* chalcopyrite CuGaS2 [I-42d, tetragonal]: HSE06 theoretical electronic band gap 2.20 eV [measured: band gap = 2.53 eV]
* Cs2LiCrBr6 [P-3m1], spins 120° spiral: HSE06 theoretical electronic band gap 3.15 eV
* NdSiO [C2/m]: HISS (remark: not the ground state; doubtful: the result may owe much to the strain of another method's geometry) theoretical electronic band gap 0.90 eV
* Ta2O5 [Pbam, orthorhombic], -1% uniaxial strain along [100]: HSE06@PBE theoretical electronic band gap 4.88 eV [measured: unstrained Ta2O5 (phase not stated): band gap = 3.9 eV]